Calculated properties

## aqueous reaction CH3C(O)OOH + H15FOSi10 (SMILES O[Si]1(F)[SiH]2[SiH2][SiH]3[SiH2][SiH]([SiH2]2)[SiH2][SiH]1[SiH2]3) → CH3COOH + H15FO2Si10 (SMILES O[Si]1(F)O[SiH]2[SiH2][SiH]3[SiH2][SiH]([SiH2]2)[SiH2][SiH]1[SiH2]3), undissociated solutes at 1 mol L⁻¹ in pure water, no explicit solvent molecules
ωB97M-V/C-PCM//B3LYP-D4 results
remark: checked against only a few measurements
free energy of reaction ΔGr (T = 25 °C): -520.4 kJ/mol

## NH3(ads) → NH2(ads) + H(ads) on Ru(10-15) at an O precoverage of 8.9 nm⁻², A = 1.35 nm²
harmonic transition-state theory on optB88-vdW//rev-vdW-DF2 results
remark: the same calculation in rev-vdW-DF2 missed its lab check on clean surfaces' barriers; the barrier may be too high, as the path starts above the reactants' lowest state; the layer rearranges into a higher form than its reference, and a lower one may exist; the search may have missed a lower arrangement of the layer; any barrier to entering the layer is left out
log₁₀ of the reaction probability per gas-surface collision at 300 °C, without blocking by the layer: -3.7

## trigonal lithium niobate, Cr-for-Li substitution, growth conditions chosen to minimise the dopant's formation energy, chemical potentials of -0.8 eV (Cr) and -2 eV (Li) referenced to the elements
r2SCAN with HSE06 band edges results
remark: not checked against measurements
charge-state +4 formation energy (EF at the VB maximum): -11.05 eV
charge-state +3 formation energy (EF at the VB maximum): -9.60 eV
charge-state +2 formation energy (EF at the VB maximum): -7.72 eV
ΔHf (EF = E_VBM + Eg/2): -2.69 eV

## gaseous HfF4(NH3), name: amminetetrafluorohafnium
ωB97M-V//ωB97X-D3(BJ) results
contribution of nitrogen 2p atomic orbitals to the molecular orbital that loses an electron on vertical ionization: 50 %
contribution of fluorine 2p atomic orbitals to the molecular orbital that loses an electron on vertical ionization: 42 %
contribution of nitrogen 2s atomic orbitals to the molecular orbital that loses an electron on vertical ionization: 4 %
root-mean-square radius of the orbital emptied on vertical ionisation: 1.9 angstrom